Within HISS, F occupying the oxygen site in a-InGaZnO4 (threefold O site in the pristine host with Ga at 1.83 Å and Zn at 1.93 and 1.96 Å, EF = EC, ½F2 and ½O2 as references) (remark: a learned potential made the glass; not checked against measurements; one site in one model) is found to have a formation energy (charge +1) of -0.59 eV. The (P_Si + Sn_Si) complex in alpha-quartz SiO2 (space group No. 154) (in the q = +1 charge state) was studied in DFT (r2SCAN) (remark: such values missed their lab check), where its initial-state Si 2p binding-energy shift from the perfect crystal (one atom 4.6 Å from the defect's centre) equals 0.56 eV and its initial-state O 1s binding-energy shift from the perfect crystal (one atom 5.0 Å from the defect's centre) equals 0.74 eV.